DFT results

GGA-PBE run on Na6ZnAl2 (space group C2/m) finished: average Al nearest-neighbor distance = 2.481 Å
GGA-PBE run on AlGaNP (space group Pm), superlattice with a 3 + 3 repeat finished: average Al nearest-neighbor distance = 1.963 Å, average Ga nearest-neighbor distance = 2.061 Å